{"compound": "TlLuO2", "space_group": "R-3m", "method": "HSE06", "theoretical minimum direct band gap [eV]": 2.18}
{"compound": "ScAlF6", "space_group": "Fm-3m", "method": "PBE0", "theoretical minimum direct band gap [eV]": 10.00, "mass density [g cm⁻³]": 2.78, "E_hull (compound itself excluded from the hull) [meV atom⁻¹]": -7}
{"compound": "Y2MgB4O10", "space_group": "P21/c", "method": "r2SCAN", "theoretical minimum direct band gap [eV]": 5.80}
{"compound": "LiCaSb", "space_group": "Pnma", "method": "HSE06", "theoretical minimum direct band gap [eV]": 1.22}
{"compound": "CaBe2F6", "space_group": "P2", "method": "HSE06", "theoretical minimum direct band gap [eV]": 10.18, "mass density [g cm⁻³]": 2.77, "E_hull (compound itself excluded from the hull) [meV atom⁻¹]": 74}
{"compound": "cesium monoantimonide", "space_group": "P2_1/c", "method": "HSE06", "theoretical minimum direct band gap [eV]": 1.19, "experimental value": "CsSb (P212121): band gap 0.8 eV"}
{"compound": "Ag2CdSeI2", "space_group": "Cmc2_1", "method": "HSE06+D3", "theoretical minimum direct band gap [eV]": 2.13, "mass density [g cm⁻³]": 5.77, "E_hull (compound itself excluded from the hull) [meV atom⁻¹]": 48}
{"compound": "Cs2HgTa2O7", "space_group": "Imm2", "method": "HSE06", "theoretical minimum direct band gap [eV]": 2.88}
{"compound": "stannite Cu2ZnGeTe4", "method": "HSE06", "theoretical minimum direct band gap [eV]": 0.53}
{"compound": "Cs2NaSbF6", "space_group": "Fm-3m", "method": "HSE06", "theoretical minimum direct band gap [eV]": 5.68}
{"compound": "Cs3VSe4", "space_group": "I-43m", "method": "HSE06", "theoretical minimum direct band gap [eV]": 2.33}
{"compound": "mercury(II) selenide", "space_group": "R-3", "method": "HSE06", "theoretical minimum direct band gap [eV]": 1.18, "experimental value": "HgSe (F-43m): band gap 0.0 eV (zero-gap material)"}
{"compound": "Cs2TlF5", "space_group": "Cmcm", "method": "HSE06", "theoretical minimum direct band gap [eV]": 5.09}
{"compound": "K2Co2O5", "space_group": "C2/c", "method": "r²SCAN+U", "theoretical minimum direct band gap [eV]": 1.82}
{"compound": "BaSrOTe", "space_group": "P4/nmm", "method": "HSE06", "theoretical minimum direct band gap [eV]": 2.45}
{"compound": "(H3O)Br·H2O", "space_group": "P1", "method": "HSE06", "theoretical minimum direct band gap [eV]": 5.27}
{"compound": "Mg2Cu2AsP", "space_group": "P21/m", "method": "HSE06", "theoretical minimum direct band gap [eV]": 1.02}
{"compound": "K2TeI4", "space_group": "P4/mmm", "method": "HSE06", "theoretical minimum direct band gap [eV]": 1.68}
{"compound": "ordered Hg0.75Zn0.25I", "space_group": "P-1", "method": "HSE06", "theoretical minimum direct band gap [eV]": 2.11}
{"compound": "LiAg3O2", "space_group": "Ibam", "method": "HSE06", "theoretical minimum direct band gap [eV]": 1.86}
{"compound": "PdSeO3", "space_group": "C2/m", "method": "HSE06+D3", "theoretical minimum direct band gap [eV]": 2.54, "mass density [g cm⁻³]": 5.31, "E_hull (compound itself excluded from the hull) [meV atom⁻¹]": 3}
{"compound": "KAu", "space_group": "Fm-3m", "method": "HSE06", "theoretical minimum direct band gap [eV]": 2.65}
{"compound": "Zr2Te3Cl4", "space_group": "Cm", "method": "HSE06", "theoretical minimum direct band gap [eV]": 2.12}
{"compound": "Li2AuF6", "space_group": "P4_2/mnm", "method": "r2SCAN", "theoretical minimum direct band gap [eV]": 1.18}